Calculated properties

formula; space group; theory; remark; E_f [eV/atom]
HfTi₅In₆; Immm; hybrid DFT (HSE06); doubtful: it includes the strain energy of another functional's geometry; -0.23